Computed values

| compound | symmetry | system | theory | result |
|---|---|---|---|---|
| SiO₂ | Imma, #74 | +1.6% biaxial strain in the (100) plane | DFT-PBE | largest O–ligand distance in the first coordination shell 1.634 angstrom |
| Ta4WC5 | I4/m | - | LDA (VWN) | DOS within ~0.2 eV of EF 0.350 states/eV per atom |